First-principles data

r2SCAN predicts that Cu$_4$HfO$_4$ (copper hafnium oxide) (P4$_1$22) has a formation energy from the elements of -1.52 eV per atom. r2SCAN+U predicts that Cr$_2$ThO$_4$ (chromium thorium oxide) (I4$_1$/a) has a K$_0$ of 177 GPa. r2SCAN predicts that Zr$_2$RuO$_6$ (zirconium ruthenium oxide) (P2$_1$/c) has a total magnetic moment per atom of 0.00 μB/atom. diffusion Monte Carlo on cohesion (with LDA's fixed nodes, against r2SCAN) gives Be$_4$Al$_4$C$_5$ (beryllium aluminum carbide) (P$\bar{3}$m1) a cohesive energy correction ΔE$_{coh}$ from diffusion quantum Monte Carlo of -0.15 eV per atom. r2SCAN gives La$_6$VN (lanthanum vanadium nitride) (P2/c) a maximum magnetic moment on an individual atom of 3.04 Bohr magnetons, a saturation magnetization of 0.00 T, an abs(P(E$_F$)) of 0.00 % and a ferromagnetic stabilization energy relative to the lowest competing magnetic order of -109 meV per magnetic atom. r2SCAN+rVV10 gives Cu$_4$SnTe$_4$ (copper tin telluride) (P1) a total magnetic moment per atom of 0.00 μB/atom. r2SCAN predicts that a (113) slab of Sc$_2$Zr$_2$Ta$_7$C$_9$ (scandium zirconium tantalum carbide) (P$\bar{1}$) has a work function of 3.59 eV. r2SCAN gives Ta$_2$ON$_2$ (P31m) a volume of 11.4 A^3/atom. HSE06+D3 predicts that VMoF$_8$ (vanadium molybdenum fluoride) (C2/m) has a calculated band gap of 1.51 eV. r2SCAN+rVV10 gives PrZrCl$_7$ (praseodymium zirconium chloride) (P$\bar{1}$) a theoretical density of 3.07 g cm⁻³ and a formation energy with respect to competing phases of 64 meV per atom. r2SCAN predicts that Zr$_3$Nb$_2$Ge$_3$ (zirconium niobium germanide) (C2/m) has a volume of 18.4 A^3/atom. r2SCAN predicts that GaTaO$_2$ (gallium tantalum oxide) (P2$_1$/m) has a volume of 15.0 A^3/atom. r2SCAN predicts that the (10-14) surface of Ti5Mn2Pd3 (R-3m) has a γ$_{surf}$ of 1.86 J m⁻². a learned potential, on a structure that the potential relaxed and DFT didn't predicts that CuGa$_3$O$_5$ (copper gallium oxide) (P$\bar{1}$) has a MLIP-relaxed volume (no DFT relaxation) of 10.68 A^3/atom, an energy of formation ΔE$_f$ from a machine-learned interatomic potential at the geometry optimized with that potential rather than DFT of -1.951 eV per atom and a MLIP energy above competing phases (MLIP-relaxed structure, no DFT relaxation) of 51 meV per atom. r2SCAN+U gives Ni$_3$SiO$_5$ (P2$_1$/m) a calculated E$_g$^dir of 2.54 eV. r2SCAN gives Fe$_3$Ti$_2$N$_3$ (iron titanium nitride) (I4/mmm) a formation energy from the elements of -0.88 eV per atom.